Computed values

At the PBEsol ΔSCF on r²SCAN+rVV10 geometries level, a surface In atom (bonded to 5 O; 1.5 Å below the adsorbate-free surface's top heavy atom) beside the adsorbed product of the step O-GaMe2* + H2O → O-GaMe(OH)* + CH4 (earlier: GaMe3 binds at O-H and loses Me as CH4) on hydroxyl-terminated bixbyite In2O3(111) with 3.4 bridging OH groups per square nanometer (areal coverage of 0.56 per square nanometer) (remark: its lab check passed, but had no case like this; the product may have lower forms) shows a XPS chemical shift of In 3d5/2 from the substrate component of 0.50 eV.